Calculated properties

Q: What does binary-encounter-Bethe (BEB) theory on G0W0 levels//ωB97X-D3(BJ) give for gaseous SiHF2 (name: difluorosilyl radical) (remark: not checked against measurements)?
A: The total electron-impact ionization cross section at 70 eV is 5.17 Å², the total electron-impact ionization cross section at 100 eV is 5.33 Å², the total electron-impact ionization cross section at 200 eV is 4.63 Å², the total electron-impact ionization cross section at 500 eV is 2.94 Å² and the total electron-impact ionization cross section at 1000 eV is 1.84 Å².

Q: What does binary-encounter-Bethe (BEB) theory on G0W0 levels//ωB97X-D3(BJ) give for gaseous Ru(vtms)(CO)4 (name: tetracarbonyl(vinyltrimethylsilane)ruthenium) (remark: not checked against measurements)?
A: The total electron-impact ionization cross section at 70 eV is 36.3 Å², the total electron-impact ionization cross section at 100 eV is 35.7 Å², the total electron-impact ionization cross section at 200 eV is 28.9 Å², the total electron-impact ionization cross section at 500 eV is 17.3 Å² and the total electron-impact ionization cross section at 1000 eV is 10.5 Å².

Task: estimate the binary-encounter-Bethe (BEB) theory on G0W0 levels//ωB97X-D3(BJ) result for gaseous HfI(NMe2)3 (name: tris(dimethylamido)iodohafnium) (remark: not checked against measurements).
Answer: total electron-impact ionization cross section at 70 eV 36.5 Å², total electron-impact ionization cross section at 100 eV 35.0 Å², total electron-impact ionization cross section at 200 eV 27.2 Å², total electron-impact ionization cross section at 500 eV 15.7 Å² and total electron-impact ionization cross section at 1000 eV 9.46 Å²

Task: estimate the binary-encounter-Bethe (BEB) theory on G0W0 levels//ωB97X-D3(BJ) result for gaseous MoH2 (name: molybdenum dihydride) (remark: not checked against measurements).
Answer: total electron-impact ionization cross section at 70 eV 7.69 Å², total electron-impact ionization cross section at 100 eV 7.24 Å², total electron-impact ionization cross section at 200 eV 5.55 Å², total electron-impact ionization cross section at 500 eV 3.19 Å² and total electron-impact ionization cross section at 1000 eV 1.92 Å²

Task: estimate the binary-encounter-Bethe (BEB) theory on G0W0 levels//ωB97X-D3(BJ) result for gaseous Pt(O2CH)2 (name: bis(formato)platinum) (remark: not checked against measurements).
Answer: total electron-impact ionization cross section at 70 eV 16.5 Å², total electron-impact ionization cross section at 100 eV 16.7 Å², total electron-impact ionization cross section at 200 eV 14.1 Å², total electron-impact ionization cross section at 500 eV 8.77 Å² and total electron-impact ionization cross section at 1000 eV 5.44 Å²

Task: estimate the binary-encounter-Bethe (BEB) theory on G0W0 levels//ωB97X-D3(BJ) result for gaseous Hf(GeH3)Cl3 (name: trichloro(germyl)hafnium) (remark: not checked against measurements).
Answer: total electron-impact ionization cross section at 70 eV 19.0 Å², total electron-impact ionization cross section at 100 eV 17.9 Å², total electron-impact ionization cross section at 200 eV 13.6 Å², total electron-impact ionization cross section at 500 eV 7.73 Å² and total electron-impact ionization cross section at 1000 eV 4.62 Å²

Task: estimate the binary-encounter-Bethe (BEB) theory on G0W0 levels//ωB97X-D3(BJ) result for gaseous PH2(NHtBu) (name: (tert-butylamino)phosphine) (remark: not checked against measurements).
Answer: total electron-impact ionization cross section at 70 eV 18.7 Å², total electron-impact ionization cross section at 100 eV 18.0 Å², total electron-impact ionization cross section at 200 eV 14.0 Å², total electron-impact ionization cross section at 500 eV 8.07 Å² and total electron-impact ionization cross section at 1000 eV 4.86 Å²

Task: estimate the binary-encounter-Bethe (BEB) theory on G0W0 levels//ωB97X-D3(BJ) result for gaseous Si(SH)3 (name: tris(sulfanyl)silicon) (remark: not checked against measurements).
Answer: total electron-impact ionization cross section at 70 eV 16.3 Å², total electron-impact ionization cross section at 100 eV 15.0 Å², total electron-impact ionization cross section at 200 eV 11.1 Å², total electron-impact ionization cross section at 500 eV 6.10 Å² and total electron-impact ionization cross section at 1000 eV 3.60 Å²

Q: What does binary-encounter-Bethe (BEB) theory on G0W0 levels//ωB97X-D3(BJ) give for gaseous As(OMe) (name: methoxoarsenic) (remark: not checked against measurements)?
A: The total electron-impact ionization cross section at 70 eV is 8.79 Å², the total electron-impact ionization cross section at 100 eV is 8.46 Å², the total electron-impact ionization cross section at 200 eV is 6.63 Å², the total electron-impact ionization cross section at 500 eV is 3.86 Å² and the total electron-impact ionization cross section at 1000 eV is 2.33 Å².

Task: estimate the binary-encounter-Bethe (BEB) theory on G0W0 levels//ωB97X-D3(BJ) result for gaseous SFBr (name: bromofluorosulfur) (remark: not checked against measurements).
Answer: total electron-impact ionization cross section at 70 eV 8.48 Å², total electron-impact ionization cross section at 100 eV 8.24 Å², total electron-impact ionization cross section at 200 eV 6.55 Å², total electron-impact ionization cross section at 500 eV 3.86 Å² and total electron-impact ionization cross section at 1000 eV 2.34 Å²

Task: estimate the binary-encounter-Bethe (BEB) theory on G0W0 levels//ωB97X-D3(BJ) result for gaseous Co(OH)2 (name: dihydroxocobalt) (remark: not checked against measurements).
Answer: total electron-impact ionization cross section at 70 eV 7.59 Å², total electron-impact ionization cross section at 100 eV 7.87 Å², total electron-impact ionization cross section at 200 eV 7.05 Å², total electron-impact ionization cross section at 500 eV 4.67 Å² and total electron-impact ionization cross section at 1000 eV 3.00 Å²

Q: What does binary-encounter-Bethe (BEB) theory on G0W0 levels//ωB97X-D3(BJ) give for gaseous AuMe(C2H4) (name: (ethylene)(methyl)gold) (remark: not checked against measurements)?
A: The total electron-impact ionization cross section at 70 eV is 16.2 Å², the total electron-impact ionization cross section at 100 eV is 15.8 Å², the total electron-impact ionization cross section at 200 eV is 12.6 Å², the total electron-impact ionization cross section at 500 eV is 7.42 Å² and the total electron-impact ionization cross section at 1000 eV is 4.51 Å².

Q: What does binary-encounter-Bethe (BEB) theory on G0W0 levels//ωB97X-D3(BJ) give for gaseous PI (name: phosphorus monoiodide) (remark: not checked against measurements)?
A: The total electron-impact ionization cross section at 70 eV is 9.32 Å², the total electron-impact ionization cross section at 100 eV is 8.44 Å², the total electron-impact ionization cross section at 200 eV is 6.04 Å², the total electron-impact ionization cross section at 500 eV is 3.27 Å² and the total electron-impact ionization cross section at 1000 eV is 1.92 Å².

Task: estimate the binary-encounter-Bethe (BEB) theory on G0W0 levels//ωB97X-D3(BJ) result for gaseous Ti(vinyl)(OMe)3 (name: trimethoxo(vinyl)titanium) (remark: not checked against measurements).
Answer: total electron-impact ionization cross section at 70 eV 24.0 Å², total electron-impact ionization cross section at 100 eV 23.7 Å², total electron-impact ionization cross section at 200 eV 19.3 Å², total electron-impact ionization cross section at 500 eV 11.6 Å² and total electron-impact ionization cross section at 1000 eV 7.08 Å²

Q: What does binary-encounter-Bethe (BEB) theory on G0W0 levels//ωB97X-D3(BJ) give for gaseous BI (name: boron monoiodide) (remark: not checked against measurements)?
A: The total electron-impact ionization cross section at 70 eV is 7.36 Å², the total electron-impact ionization cross section at 100 eV is 6.73 Å², the total electron-impact ionization cross section at 200 eV is 4.88 Å², the total electron-impact ionization cross section at 500 eV is 2.68 Å² and the total electron-impact ionization cross section at 1000 eV is 1.58 Å².

Q: What does binary-encounter-Bethe (BEB) theory on G0W0 levels//ωB97X-D3(BJ) give for gaseous InCl(OEt) (name: chloro(ethoxo)indium) (remark: not checked against measurements)?
A: The total electron-impact ionization cross section at 70 eV is 15.5 Å², the total electron-impact ionization cross section at 100 eV is 15.2 Å², the total electron-impact ionization cross section at 200 eV is 12.3 Å², the total electron-impact ionization cross section at 500 eV is 7.41 Å² and the total electron-impact ionization cross section at 1000 eV is 4.55 Å².

Q: What does binary-encounter-Bethe (BEB) theory on G0W0 levels//ωB97X-D3(BJ) give for gaseous SnMe2(CF3) (name: dimethyl(trifluoromethyl)tin) (remark: not checked against measurements)?
A: The total electron-impact ionization cross section at 70 eV is 15.0 Å², the total electron-impact ionization cross section at 100 eV is 14.9 Å², the total electron-impact ionization cross section at 200 eV is 12.4 Å², the total electron-impact ionization cross section at 500 eV is 7.55 Å² and the total electron-impact ionization cross section at 1000 eV is 4.66 Å².

Task: estimate the binary-encounter-Bethe (BEB) theory on G0W0 levels//ωB97X-D3(BJ) result for gaseous ZnCl(dmp) (name: chloro(3-dimethylaminopropyl)zinc) (remark: not checked against measurements).
Answer: total electron-impact ionization cross section at 70 eV 22.4 Å², total electron-impact ionization cross section at 100 eV 22.1 Å², total electron-impact ionization cross section at 200 eV 18.1 Å², total electron-impact ionization cross section at 500 eV 11.1 Å² and total electron-impact ionization cross section at 1000 eV 6.88 Å²

Q: What does binary-encounter-Bethe (BEB) theory on G0W0 levels//ωB97X-D3(BJ) give for gaseous CuEt (name: ethylcopper) (remark: not checked against measurements)?
A: The total electron-impact ionization cross section at 70 eV is 10.4 Å², the total electron-impact ionization cross section at 100 eV is 10.5 Å², the total electron-impact ionization cross section at 200 eV is 9.06 Å², the total electron-impact ionization cross section at 500 eV is 5.92 Å² and the total electron-impact ionization cross section at 1000 eV is 3.80 Å².

Task: estimate the binary-encounter-Bethe (BEB) theory on G0W0 levels//ωB97X-D3(BJ) result for gaseous GeMe3(dmp) (name: (3-dimethylaminopropyl)trimethylgermane) (remark: not checked against measurements).
Answer: total electron-impact ionization cross section at 70 eV 31.1 Å², total electron-impact ionization cross section at 100 eV 29.9 Å², total electron-impact ionization cross section at 200 eV 23.3 Å², total electron-impact ionization cross section at 500 eV 13.4 Å² and total electron-impact ionization cross section at 1000 eV 8.08 Å²

Q: What does binary-encounter-Bethe (BEB) theory on G0W0 levels//ωB97X-D3(BJ) give for gaseous HfCp2(OH)2 (name: bis(cyclopentadienyl)dihydroxohafnium) (remark: not checked against measurements)?
A: The total electron-impact ionization cross section at 70 eV is 32.8 Å², the total electron-impact ionization cross section at 100 eV is 32.0 Å², the total electron-impact ionization cross section at 200 eV is 25.5 Å², the total electron-impact ionization cross section at 500 eV is 15.1 Å² and the total electron-impact ionization cross section at 1000 eV is 9.15 Å².